First-principles data

According to LDA, NbVNi2 (space group Imma, #74) (remark: doubtful: it includes the strain energy of another functional's geometry) has an energy of mixing from NbNi and VNi in the P4/nmm structure of 36.98 meV/atom.